Calculated properties

One H2O molecule in amorphous SiO2 of low density (at one cell's bottleneck, in a ring of 7 Si and 7 O atoms, centred 2.38 Å from the nearest atom of the undisturbed glass, closest contact H to O 1.89 Å) was studied in r2SCAN on r2SCAN+rVV10 geometries (remark: not checked against measurements; the glass is a bond-switching model; one of the path's saddles is unconfirmed, so the barrier may be too low; a lower path may be missing), where its Ea for permeation (highest transition state on the easiest route through the glass vs. the free gas) equals 0.06 eV and its overall diffusion barrier along the optimal minimum-energy path (MEP) through the glass, referenced to the lowest-energy site equals 0.43 eV.
Within rev-vdW-DF2 on r2SCAN+rVV10 geometries, one HCl molecule in methyl-terminated OSG (SiCOH) with Me/Si ≈ 0.67 (Si27C18O45H54 cell) (bottleneck geometry for a single cell: centre to nearest atom of the empty glass 1.82 Å, shortest guest–glass separation H···H 2.24 Å) (remark: not checked against measurements; the glass is a bond-switching model; a lower path may be missing) is found to have an Ea for permeation (highest transition state on the easiest route through the glass vs. the free gas) of 0.15 eV and an overall diffusion barrier along the optimal minimum-energy path (MEP) through the glass, referenced to the lowest-energy site of 0.56 eV.